La2Fe2Co12Pt3 (R3m); r2SCAN; total magnetic moment per atom 1.40 μ_B/atom
BaOs4B4 (P42/n); r2SCAN; formation energy per atom -0.19 eV/atom
InPaO4 (P2/c); DD-r2SCANH with spin-orbit coupling; DD-r2SCANH minimum direct gap minus fundamental gap 0.20 eV
Sc2Ni2CuSi5 (Ibam); r2SCAN; total magnetic moment per atom 0.00 μ_B/atom
magnesium thioaluminate (Pc, #7); r2SCAN+rVV10; total magnetic moment per atom 0.00 μ_B/atom
Ba3CdS4 (I-43m); HSEsol; total magnetic moment per atom 0.00 μ_B/atom
Cl3HO (P21, #4); r2SCAN+D4; atomic volume 22.7 Å^3/atom
Be4MoZr (F-43m, #216); r2SCAN; maximum atomic magnetic moment μ_max 0.71 μ_B; μ_0M_s 0.22 T; magnitude of the spin polarisation of the Fermi-level density of states 42 %; E(lowest non-FM order) − E(FM) 31 meV per magnetic atom